At the PBE level, the (100) surface of HfTiO4 (Pmn21) (5.9 Å film) shows an E_vac − E_CBM of 3.42 eV. According to PBE, the (11-20) face of ordered Mg₀.₅Zn₀.₅Te (R3m) (4.4 Å film) has an E_vac − E_CBM of 2.59 eV. According to revPBE, the (010) face of Na₂MnCl₄ (Pbam) (5.9 Å film) has an E_vac − E_CBM of 2.95 eV. According to HSE06, the (010) surface of Sb2SeTe2 (Pm) (14.7 Å film) has an E_vac − E_CBM of 4.47 eV. According to r²SCAN, the (11-20) surface of In3GaAlP5 (R3m) (6.1 Å film) has an E_vac − E_CBM of 4.67 eV. At the LDA level, the (11-20) face of ordered Cd₀.₄Hg₀.₄Zn₀.₂Te (R3m) (6.9 Å film) shows an E_vac − E_CBM of 4.17 eV. At the PBE level, a 2D form of Sb₂Te₃ (under -0.5% of biaxial strain in its plane) shows an E_vac − E_CBM of 4.04 eV. At the RPBE level, the (11-20) face of CuTaO₃ (R-3c) (10.3 Å film) shows an E_vac − E_CBM of 4.17 eV. At the WC level, the (11-20) face of Sn₂GeSeTe₂ (P3m1) (8.7 Å film) shows an E_vac − E_CBM of 3.91 eV. At the PBEsol level, the (110) face of zinc-blende CdS (F-43m) (10.3 Å film) shows an E_vac − E_CBM of 4.40 eV. In experiments on CdS (P63mc), the electron affinity is 4.5 eV (approximate value). At the PBE+D3 level, a neutral Se vacancy (next to 1 Bi and 5 Sb) in a sheet of BiSb3Se2Te4 (20-atom cell) shows an E_vac − E_CBM of 4.07 eV. According to PBE, the (11-20) face of ordered PbS₀.₅Se₀.₅ (R-3m) (8.5 Å film) has an E_vac − E_CBM of 3.28 eV. At the r²SCAN level, the (10-10) face of In₃AlGa₂P₃As₃ (P31m) (18.5 Å film) shows an E_vac − E_CBM of 3.94 eV. At the optB88-vdW level, the (100) face of LiBiSeTe (Pmn2₁) (4.5 Å film) shows an E_vac − E_CBM of 3.74 eV. At the PBEsol level, the (110) face of GaSb (4.3 Å film) shows an E_vac − E_CBM of 3.92 eV. In the lab, it shows an electron affinity of 4.06 eV (single crystal, (110) face, photoelectric threshold minus gap). According to LAK, a sheet of MoS2 has an E_vac − E_CBM of 4.19 eV. At the WC level, the (100) surface of InAlO3 (C2/m) (18.9 Å film) shows an E_vac − E_CBM of 4.28 eV. According to PBEsol, the (100) face of Cu₂CdTiS₄ (I-42m) (13.6 Å film) has an E_vac − E_CBM of 5.68 eV. At the WC level, the (010) face of ordered NbAs₀.₅P₀.₅ (Imm2) (3.4 Å film) shows an E_vac − E_CBM of 4.80 eV. According to HSE06@PBE, a 2D form of ordered In₀.₅Ga₀.₅Se (Pmn2₁) (2 layers) has an E_vac − E_CBM of 4.12 eV. At the HSE06+D3(BJ) level, a neutral In vacancy in a sheet of InTe (36-atom cell) shows an E_vac − E_CBM of 5.62 eV. At the PBE level, the (110) face of orthorhombic tridymite (SiO₂) (C222₁) (13.2 Å film) shows an E_vac − E_CBM of 4.94 eV. As measured, SiO2 (phase not stated) has an electron affinity of 0.9 eV. According to BLYP, the (0001) face of corundum-type Ga₂O₃ (4.5 Å film) has an E_vac − E_CBM of 3.59 eV. Measurements on Ga2O3 (β) find an electron affinity of 4 eV (bulk). At the r²SCAN level, the (11-20) face of SnSi₂Ge₃ (P3m1) (6.1 Å film, hydrogen-capped) shows an E_vac − E_CBM of 3.13 eV. At the B3LYP level, a 2D form of GeBiSbTe₄ (R3m) (1 layer) (remark: doubtful) shows an E_vac − E_CBM of 4.00 eV. At the PBEsol level, a (100) slab of BaHCl (about 9 Å thick, with Ca for the outermost Ba) shows an E_vac − E_CBM of 2.15 eV. According to LDA, the (0001) face of trigonal Te (P3₁21) (11.9 Å film) has an E_vac − E_CBM of 5.18 eV. Measurements on Te (P3121) find an electron affinity of 4.6 eV. According to HSE06@PBE, a sheet of Bi2Sb2Se3Te3 (Cm) (2 layers) (remark: doubtful) has an E_vac − E_CBM of 5.01 eV. According to PBEsol, the (110) face of alpha-CuInSe₂ (4.1 Å film) has an E_vac − E_CBM of 4.04 eV. Measurements on CuInSe2 (chalcopyrite, I-42d) find an electron affinity of 4.7 eV. At the PBE level, the (11-20) face of Ga₂AlP₃ (P3m1) (5.8 Å film) shows an E_vac − E_CBM of 5.07 eV. According to RPBE, the (10-11) face of LuInO₃ (R-3) (9.2 Å film) has an E_vac − E_CBM of 3.50 eV. At the PBE level, the (100) face of matlockite (PbFCl) (10.0 Å film) shows an E_vac − E_CBM of 3.00 eV.